With r2SCAN+rVV10//rev-vdW-DF2, we obtain for the reaction CCHC* → CHC* + C* on Ru(0001) precovered with 3.9 CO per nm² (1.02 nm² surface supercell) (remark: the same calculation in rev-vdW-DF2 missed its lab check on clean surfaces' barriers) a forward activation barrier from the adsorbed reactant of 1.00 eV, a reverse E<sub>a</sub> relative to isolated adsorbed products of 1.28 eV and a transition-state destabilisation relative to the clean surface, both energies referenced to the gas (positive = less stable) of 0.22 eV.